{"formula": "LaIrPd", "sg": "Imma, No. 74", "case": "+4.5% biaxial strain in the (001) plane, other dimensions held", "xc": "HSE", "calculated bandgap energy [eV]": 0.00}